First-principles data

| compound | method | dipole moment difference between excited and ground states [D] |
|---|---|---|
| C_B(0,0)–C_N(-1,-2) defect pair in hBN under (+2, +2)% strain | r²SCAN Berry phase and orbital centroids | 12.2 |